Calculated properties

Q: What does HSE06 give for rhombohedral N₆Na₃O₂Sc (R3̄m)?
A: The net magnetic moment μ is 0.00 μB/atom.

Q: What does r2SCAN give for rhombohedral strontium thorate (R3c)?
A: The ρ is 7.04 g/cm^3, the ΔE vs. competing phases is 83 meV per atom and the cohesion energy is 6.88 eV/atom.
When SrThO3 (orthorhombic perovskite, Pnma) is measured, the density is 7.07 g/cm³ (theoretical density).

Task: estimate the r2SCAN+rVV10 result for orthorhombic HgK₂Te₂ (Pbam).
Answer: enthalpy of formation -0.85 eV/atom

Task: estimate the r2SCAN+U result for monoclinic F₆GaMn (P2/m).
Answer: volume per atom 13.2 Å³/atom

Task: estimate the DD-r2SCANH with spin-orbit coupling result for chalcopyrite-type CuN₂P.
Answer: DD-r²SCANH Eg(min. direct) − Eg(fundamental) 0.29 eV

Q: What does r2SCAN give for NbPt3 (Pmmn)?
A: The enthalpy of formation is -0.72 eV/atom.

Task: estimate the r2SCAN result for tetragonal KNa₂NbO₄ (I4̄2m).
Answer: volume per atom 16.0 Å³/atom

Q: What does PBE give for Ce2Mn2Cu6Zn9 (R-3m)?
A: The enthalpy of formation is -0.14 eV/atom.

Task: estimate the HSE06 result for CaNbSe2 (P-1).
Answer: calculated Eg (direct) 0.62 eV

Task: estimate the r2SCAN+U result for Mn2(CO3)(SeO3) (Pc).
Answer: enthalpy of formation -1.58 eV/atom

Task: estimate the HSE06 result for trigonal AgF₆LuPb (P312).
Answer: volume per atom 18.1 Å³/atom

Q: What does r2SCAN give for Ba2ScOsO6 (Cmcm)?
A: The net magnetic moment μ is 0.00 μB/atom.

Task: estimate the PBEsol+DMFT at 600 K result for LiVOF (P4/mmm) (double counting: following, kelvin: 600).
Answer: magnetic-ion contribution to the states at the poorer edge of the DMFT gap (0 if there is no gap or a wide band sets it) 82 %

Task: estimate the r2SCAN+rVV10 result for Fe2NBr (Pna21).
Answer: ρ 5.16 g/cm^3 and cohesion energy 4.20 eV/atom

Q: What does r2SCAN+U give for rhombohedral BaNiO₅Sr₃ (R3m)?
A: The calculated Eg (direct) is 3.12 eV.

Q: What does PBEsol, quasi-harmonic to first order give for monoclinic BaIn₂O₄ (P2₁/m)?
A: The direction-averaged linear CTE at 300 K from PBEsol is 9.3 ppm/°C, the DFT-PBEsol average linear TEC in the range 300–1000 K is 10.4 ppm/°C and the thermodynamic Gruneisen parameter γth from PBEsol at T = 300 K is 1.28.